formula, space group, system, theory, result
V3Pd, Cmmm, -, DFT-PBEsol, lowest optical phonon at the zone centre (negative if imaginary) 17.89 cm⁻¹
ScNiZn4, "P-6m2, No. 187", at the lattice parameters of YNiZn4, DFT-PBEsol, calculated band gap 0.0 eV